Computed values

1. NbWCN (Pm, No. 6), ε_biax = -1.5% in the (001) plane: rev-vdW-DF2 calculated band gap 0.00 eV
2. Fe4Pt4Ni (I4/mmm): HSE12 calculated band gap 0.00 eV
3. ZnSnO2 (Pmmn): HSE06@PBE (remark: doubtful: the k-points may have missed a band edge, or a crossing of bands) calculated band gap 1.70 eV
4. HfZr₃Co₄Ni₄In₄ (P4̄3m, No. 215): hybrid DFT (HSE06) calculated band gap 0.00 eV